Calculated properties

When Y12BiIn11S36 in Pm is calculated with HSE06+D3, the magnetic moment per atom is 0.00 Bohr magnetons per atom.
We ran r²SCAN+rVV10 on the (107) facet of Ba3Sr4O7 in Immm (atoms: as cut) and found that its ionisation potential from a semi-local functional is 3.86 eV and its χ (semilocal DFT) is 1.06 eV.